Experiment gives CuAsS (lautite, Pna21) a density of 4.9 g/cm³. r²SCAN predicts that lautite (CuAsS) has a mass density of 4.91 g cm⁻³, a decomposition energy ΔE<sub>d</sub> (compound minus competing phases) of -13 meV atom⁻¹, a cohesive energy (E<sub>coh</sub>) of 3.47 eV per atom and an electronic DOS g(E<sub>F</sub>) of 0.02 per eV per atom.
r²SCAN+rVV10 predicts that triclinic TlRe<sub>6</sub>Se<sub>8</sub>Cl<sub>3</sub> (space group P-1, No. 2) has a modulus of rigidity of 18 GPa and a Young's modulus of 47 GPa.
r²SCAN gives La6FeSn2 (space group P-62m) a V/N of 31.8 Å3/atom.
the study of a defect in HSE06 (with r²SCAN's lattice and size correction) predicts that Te<sub>Ti</sub> in monoclinic Ba<sub>2</sub>Ti<sub>3</sub>O<sub>8</sub> (space group C2/m, No. 12) has a depth of the defect donor level from the conduction band edge (HSE06 hybrid functional) of 1.60 eV and a HSE06 depth of the defect's deepest level from the nearer band edge of 1.60 eV.
r²SCAN predicts that cubic Sr<sub>2</sub>Fe<sub>2</sub>O<sub>7</sub> (space group Fd-3m, No. 227) (remark: the magnetic order is undecided) has a largest local moment of 2.59 Bohr magnetons, a μ_0M_s of 0.53 T, an abs((N_↑ − N_↓)/(N_↑ + N_↓)) at E<sub>F</sub> of 99 % and a ferromagnetic stabilization energy relative to the lowest competing magnetic order of 2 meV per magnetic atom.
GGA-PBEsol gives Au2Ga (space group Cmc21) a modulus of rigidity of 36 GPa and a Young's modulus of 98 GPa.
a hydrogen-like model (on r²SCAN's band mass) predicts that interstitial Li in Sr3Ga2O6 (space group I4/mmm) (remark: a hydrogen-like estimate) has a donor depth below E<sub>c</sub> of 0.02 eV and a trap depth of the deepest defect level, relative to the nearest band edge of 0.02 eV.
r²SCAN predicts that Ti3Fe2Si3 (space group P63/mcm) has a mean E<sub>vac</sub> for a set of vacancies of 1.76 eV.